Calculated properties

[r2SCAN+rVV10] La2RhS (Cmcm, No. 63): V_zz(Rh) = 5.64 ×10²¹ V/m², quadrupole asymmetry parameter for rhodium = 0.94, V_zz(S) = 0.77 ×10²¹ V/m², quadrupole asymmetry parameter for sulfur = 0.69, S NQCC (absolute value) = 1.29 MHz, S NQR frequency ν_NQR (highest line) = 0.692 MHz
[r2SCAN] Sc10Sb3Te3 (P-62m, No. 189): V_zz(Sb) = 4.54 ×10²¹ V/m², quadrupole asymmetry parameter for antimony = 0.22, Sb NQCC (absolute value) = 59.7 MHz, Sb NQR frequency ν_NQR (highest line) = 17.7 MHz, V_zz(Te) = 1.62 ×10²¹ V/m², quadrupole asymmetry parameter for tellurium = 0.55
[r2SCAN] RbMoO2F3 (Imma, No. 74): V_zz(Rb) = 4.27 ×10²¹ V/m², quadrupole asymmetry parameter for rubidium = 0.51, Rb NQCC (absolute value) = 13.8 MHz, Rb NQR frequency ν_NQR (highest line) = 7.17 MHz, V_zz(Mo) = -6.61 ×10²¹ V/m², quadrupole asymmetry parameter for molybdenum = 0.30
[r2SCAN] YSc5Ag4 (P4/mmm, No. 123): V_zz(Y) = -0.61 ×10²¹ V/m², quadrupole asymmetry parameter for yttrium = 0.00